Calculated properties

According to r2SCAN, Bi_Te in zinc-blende cadmium telluride [F-43m, No. 216] (sublattice concentration 1/16) has a total magnetization of the cell of 1 Bohr magnetons and a largest local spin magnetic moment μ_spin of 0.144 Bohr magnetons.
At the PBE+rVV10L level, orthorhombic gallium(010) surface [Cmce, No. 64] (11.6 Å thick) (remark: doubtful) shows a density of states within about 0.2 eV of the Fermi energy of 0.567 states/eV per atom.
At the PBE level, the (110) surface of fluorite CdF2 [Fm-3m] (11.2 Å film) shows a surface energy per unit area of 0.68 J/m2.
At the MACE-MPA-0 (machine-learned potential) level, monoclinic Ga₄Al₂P₃Sb₃ [Cm, No. 8] shows a bulk elastic modulus of 67 GPa.
According to PBE0@PBE, an isolated sheet of monoclinic In₃AlGa₂S₃Se₃ [Cm, No. 8] (thickness of 3 layers) (remark: doubtful: differences from other cells or methods may come from unequal k-meshes, smearings or other settings) has a CBM depth below vacuum of 3.74 eV.
According to PBE+D3, rhombohedral ordered AlP₀.₅As₀.₅(11-20) surface [R3m, No. 160] (6.0 Å thick) has a VBM depth below vacuum of 5.44 eV.
According to PBEsol, Teᵢ× in rhombohedral Cd₆Se₅Te [R3, No. 146] (24 atoms/cell) has a greatest distance moved by any host atom of 1.661 Å.
According to vdW-DF, orthorhombic TiTaGe₂Si₂(110) surface [F222, No. 22] (8.4 Å thick) has a work function Φ of 4.02 eV.